Calculated properties

r2SCAN run on Au5AlBi [P4/mmm, No. 123] finished: Au–Al nearest-neighbor distance = 2.85 Å, smallest gold–gold separation d_min = 2.85 Å, Au–Bi nearest-neighbor distance = 3.04 Å
r2SCAN run on CaCuAs2O7 [P21/c] finished: calculated bandgap energy = 1.78 eV